Calculated properties

Compound  Space group  Case  Functional  Remark  Result
SrCoCdGa2  P4/mmm  on the lattice of SrCoZnGa2  r²SCAN  doubtful: the cells may be in different spin or electronic states, so their differences needn't come from the stated change  density of states within about 0.2 eV of the Fermi energy 0.295 states/eV per atom
UPt2Sn  P63/mmc  +2.4% biaxial strain in the (0001) plane  GGA-PBEsol  -  density of states within about 0.2 eV of the Fermi energy 1.574 states/eV per atom; spin polarization near the Fermi level 39.48 %; highest spin moment of any atom 1.134 Bohr magnetons; strain energy 9.858 meV/atom; half-trace of the in-plane stress tensor (compression negative) 3.217 GPa